Ba3YBi3 (space group Cmce) / r2SCAN+rVV10 / volume per atom 44.3 Å^3/atom
La4Bi3Te (lanthanum bismuth telluride) (space group Cmmm) / r2SCAN+rVV10 / magnetization M 0.00 Bohr magnetons per atom